{"formula": "the transition state of the gas-phase protolysis NbF4I + HI → NbF3I2 + HF", "case": "singlet path", "xc": "ωB97X-D3(BJ)", "length of the breaking Nb–F bond [Å]": 2.06, "order of the breaking niobium-fluorine bond from Mayer analysis": 0.53, "length of the breaking H–I bond [Å]": 1.82, "order of the breaking hydrogen-iodine bond from Mayer analysis": 0.58, "forming Nb–I bond length [Å]": 2.96, "Nb–I Mayer bond order (forming bond)": 0.59}